Computed values

| crystal | space group | system | functional | remark | result |
|---|---|---|---|---|---|
| SrB6 | Pm-3m | - | DFT-PBEsol | - | G_VRH 111.6 GPa; aggregate Young's modulus Y (VRH) 268.8 GPa; C11 427.4 GPa; C12 13.69 GPa; C44 71.87 GPa; ν_VRH 0.204 |
| tetragonal Al3FeSc4 | P4/mmm, no. 123 | - | DFT-PBEsol | - | density of states within about 0.2 eV of the Fermi energy 0.371 states/eV per atom |
| trigonal Bi3Sb2ScTe9 | P3m1, no. 156 | under uniaxial strain of +0.5% in the [11-20] direction | HSE06+D3 | - | computed lowest direct band-gap energy E_dir 0.641 eV; E(ε) − E(0) 0.160 meV atom⁻¹; uniaxial normal stress (compression negative) 0.288 GPa |
| rhombohedral Fe8Hf3V | R3m, no. 160 | - | PET-OMat-S (machine-learned potential) | - | C44 62.64 GPa; ν_VRH 0.274; isotropic aggregate VP 4.564 km/s; vt (polycrystal) 2.548 km/s; Debye temperature from elastic wave velocities 354.2 K |
| O6OsRe | - | isolated sheet | DFT (LDA) | - | density of states within about 0.2 eV of the Fermi energy 0.442 states/eV per atom; electron spin polarization in an energy window around EF 0.39 %; largest local spin magnetic moment μ_spin 0.486 μ_B |
| tetragonal P4PdSn3 | I-42m, no. 121 | - | SCAN | doubtful: it includes the strain energy of another functional's geometry | formation energy from the elements -0.07 eV/atom |
| hexagonal O11SrTa4 | P6322, no. 182 | uniaxial ε_[1-100] = +2%, ε⊥ = 0 | DFT (r2SCAN) | - | computed band gap 3.95 eV |
| monoclinic Ba2BiO2PTe3 | Cm, no. 8 | - | DFT (r2SCAN) | - | crystal density 5.880 g/cm^3; avg. NN distance rNN 2.411 angstrom; lattice parameter along the a axis 14.48 angstrom; unit-cell edge length b 4.298 angstrom; cell parameter along the c axis 10.05 angstrom; β (conventional cell) 122.9 degrees |